Simulation summary

We ran r2SCAN+rVV10 on Al2Cu2Sr3O5S2 (space group I4/mmm) (partner: Ag(111)) and found that its adhesion energy per unit area on Ag(111) calculated with r2SCAN+rVV10 is 0.85 J/m2, its wetting ratio Wad/2γ with Ag(111) (r²SCAN+rVV10) is 0.36 and its interface energy with Ag(111) (r2SCAN+rVV10) is 1.48 J/m2.
We ran r2SCAN+rVV10 on Bi2Ca4O9 (space group P-3c1) (partner: Ag(111)) and found that its adhesion energy per unit area on Ag(111) calculated with r2SCAN+rVV10 is 1.62 J/m2, its wetting ratio Wad/2γ with Ag(111) (r²SCAN+rVV10) is 0.69 and its interface energy with Ag(111) (r2SCAN+rVV10) is 0.59 J/m2.
When orthorhombic magnesium germanium nitride (partner: Ag(111), face: (1 1 0)) is calculated with r2SCAN+rVV10, the adhesion energy per unit area on Ag(111) calculated with r2SCAN+rVV10 is 1.42 J/m2, the wetting ratio Wad/2γ with Ag(111) (r²SCAN+rVV10) is 0.60 and the interface energy with Ag(111) (r2SCAN+rVV10) is 2.31 J/m2.
We ran r2SCAN+rVV10 on w-boron nitride (partner: Ag(111), face: (1 0 0)) and found that its adhesion energy per unit area on Ag(111) calculated with r2SCAN+rVV10 is 0.75 J/m2, its wetting ratio Wad/2γ with Ag(111) (r²SCAN+rVV10) is 0.32 and its interface energy with Ag(111) (r2SCAN+rVV10) is 2.91 J/m2.